HSE06 at r2SCAN's lattice predicts that Be_Ga in Ga1 N1 (charge -1, C3v symmetry, local vibrational mode: the 2nd highest of 2, in a phonon gap) (remark: its lab check passed, but had no case like this) has a mode frequency (harmonic) of 471 1/cm.
DD-PBE0 on HSE06 geometries predicts that Ir_Hf in monoclinic HfO₂ (charge -2, spin 1/2, about C1 symmetry, nucleus: O with 1 Ir at 1.93 Å and 2 Hf at 2.01 to 2.12 Å, 1.93 Å from the atom with the most spin) (remark: this charge is never the stable one) has an isotropic ¹⁷O HFCC of -3.29 MHz, an anisotropic ¹⁷O hyperfine coupling constant b (A∥ = a + 2b) of -15.3 MHz, a ¹⁷O nuclear quadrupole coupling e²Qq/h of -3.46 MHz and a spin-up minus spin-down electron count in the atom's Voronoi cell of 0.093 electrons.
DFT (r2SCAN) gives O at a vacancy of Ru near Ru on Al's site in tetragonal Al3 Ru2 in I4/mmm, tetragonal (replacing one 2a Al atom) a distance of the O defect from the nearest ideal Ru lattice position of 1.35 Å.
DFT-LDA gives an SnS-type monolayer of SnGeSeTe (Ge and Se above, Sn and Te below) (in a form with no polar shift, on its own relaxed lattice) (remark: not checked against measurements; the gap closes away from the polar form, so it's sensitive to the k-mesh) an energy relative to the polar phase of 105.14 meV per 4-atom cell.
DD-PBE0 on HSE06 geometries predicts that a F_O-Y_Hf pair in Hf1 O4 Zr1 in Pc, monoclinic (polar orthorhombic phase, Hf and Zr in alternate (001) planes, charge +1, spin 1/2, on the O site with 2 Hf and 1 Zr at a mean 2.11 Å, about C1 symmetry, nucleus: Hf with 7 O at 2.00 to 2.25 Å, 3.13 Å from the atom with the most spin) (remark: a lower, rearranged state exists) has a spin-up minus spin-down electron count in the atom's Voronoi cell of -0.006 electrons.
DFT (r2SCAN) gives a F_C-V_C pair in 4H-SiC (on the quasi-cubic site of C and the quasi-cubic site of C, net spin 0 μB at charge +3 and 1 μB at charge +2, in a metastable form at charge +3) (remark: from an extrapolated curve; such barriers missed their lab check, and real ones can be far lower) a classical e⁻ capture barrier (CCD curve crossing, q_initial = +3) of 1.13 eV.
DFT (r2SCAN) predicts that an O atom (bonded to 1 In and 2 Ga; 2.01 Å from the defect) at an O vacancy holding two H (charge 0; as two H on metals; the missing O was bonded to 3 Ga; nearest metals Ga at 1.6 Å, Ga at 2.1 Å, Ga at 2.4 Å, In at 3.3 Å and Ga at 3.4 Å) in amorphous In-Ga-O with In:Ga = 1:1 (remark: not checked against measurements; a learned potential made the glass; includes a lasting rearrangement of the glass; with the core hole its sign may differ) has an O 1s binding energy shift in the initial-state approximation, relative to the O mean in the pristine film of -0.05 eV and an O 1s binding energy shift in the initial-state approximation, relative to the same atom without the defect of 0.28 eV.
HSE06 on r2SCAN geometries gives an O atom (bonded to 3 In and 1 Zn; 2.84 Å from the defect) at an O vacancy holding one H (charge -1; as H on metal; the missing O was bonded to 4 In; nearest metals In at 1.7 Å, In at 1.8 Å, In at 2.2 Å, In at 2.4 Å and Zn at 3.2 Å) in amorphous indium gallium zinc oxide with an atomic ratio of In:Ga:Zn = 5:1:3 (remark: such values missed their lab check; a learned potential made the glass; it may ionize in a larger cell; metals trap two of the electrons, and in HSE06 such forms are almost never as stable as charge +1) a ¹⁷O quadrupole coupling constant (C_Q) of 2.80 MHz.
LC-ωPBE-D3(BJ)/SMD//B3LYP-D4 predicts that the aqueous cleavage of the B-O bond of B(OH)F-OSi(OH)3 (a cluster model of borosilicate glass) by HF2⁻ with NH4⁺ (3 further explicit waters, etchant at 1 mol/L, its parts already together, associative path) (remark: this method missed its lab check) has a Gibbs free energy of the reactant complex relative to the separated reactants at 25 °C of 6.4 kJ mol⁻¹, a G_rel of the 1st TS (forming B–F bond, 25 °C, zero at separated reactants) of 25.4 kJ mol⁻¹, a free energy of intermediate 1 (adduct) at 25 °C with respect to the separated reactants of -22.8 kJ mol⁻¹, a G(TS2) − G(separated reactants) for H transfer at 25 °C of 7.4 kJ mol⁻¹, a free energy of intermediate 2 (an adduct) with respect to the isolated reactants at 25 °C of 6.2 kJ mol⁻¹ and a free energy of the product complex with respect to the isolated reactants at 25 °C of -34.7 kJ mol⁻¹.
r2SCAN ΔSCF on r2SCAN+rVV10 geometries predicts that an O atom (in a molecule with no bond to the surface; bonded to C and Hf; accepting an H bond from O) of intact adsorbed Hf(MeCp)2Me(OMe) on (0001)-oriented α-Al₂O₃ with its surface hydroxylated to 15.3 bridging OH per nm² (coverage 0.73 per nm²) (remark: not checked against measurements) has a core-level O 1s binding-energy shift (relative to O bonded to C and Hf in gaseous Hf(MeCp)2Me(OMe)) of -0.87 eV, an initial-state part of the O 1s shift (relative to O bonded to C and Hf in gaseous Hf(MeCp)2Me(OMe)) of -0.10 eV and a final-state (screening) part of the O 1s shift (relative to O bonded to C and Hf in gaseous Hf(MeCp)2Me(OMe)) of -0.77 eV.
ωB97X-D3(BJ) predicts that gaseous W(CO)4(NMe3)⁻ (doublet, anion of: tetracarbonyl(trimethylamine)tungsten) has a minimum W–C distance between central atom and ligand of 1.932 Å, a maximum centre-to-ligand W–C distance of 2.024 Å, an interatomic distance d(W-N) of 2.385 Å, a min ∠C-W-C of 88 deg, a θ_max(C–W–C) of 161 deg and a smallest ∠(C–W–N) of 91 deg.
binary-encounter-Bethe (BEB) theory on G0W0 levels//ωB97X-D3(BJ) predicts that gaseous AsOF (name: fluorooxoarsenic) (remark: this method missed its lab check) has a maximum total electron ionization cross section σ_max of 5.92 Å².